Simulation summary

With DFT (r2SCAN), we obtain for Zr4Pt (I4/m) a principal EFG component V_zz at the Zr site of 5.38 ×10²¹ V/m², a zirconium electric field gradient (EFG) asymmetry parameter of 0.07, a Zr quadrupolar coupling magnitude of 22.9 MHz and a highest nuclear quadrupole resonance frequency of zirconium of 6.87 MHz.
With r2SCAN+U+rVV10, we obtain for Cr3I7Se (P3m1) a principal EFG component V_zz at the Cr site of -0.84 ×10²¹ V/m², a chromium electric field gradient (EFG) asymmetry parameter of 0.08, a Cr quadrupolar coupling magnitude of 3.03 MHz, a highest nuclear quadrupole resonance frequency of chromium of 1.52 MHz, a principal EFG component V_zz at the Se site of -5.85 ×10²¹ V/m² and a selenium electric field gradient (EFG) asymmetry parameter of 0.00.
Calculations on Au7In4Pd (P-1) with DFT (r2SCAN) yield a principal EFG component V_zz at the Pd site of -4.67 ×10²¹ V/m², a palladium electric field gradient (EFG) asymmetry parameter of 0.41, a Pd quadrupolar coupling magnitude of 74.5 MHz and a highest nuclear quadrupole resonance frequency of palladium of 21.7 MHz.
Calculations on InMgNY2 (P4/mmm) with DFT (r2SCAN) yield a principal EFG component V_zz at the In site of -2.99 ×10²¹ V/m², an indium electric field gradient (EFG) asymmetry parameter of 0.00, an In quadrupolar coupling magnitude of 55.8 MHz, a highest nuclear quadrupole resonance frequency of indium of 9.30 MHz, a principal EFG component V_zz at the N site of 2.81 ×10²¹ V/m² and a nitrogen electric field gradient (EFG) asymmetry parameter of 0.00.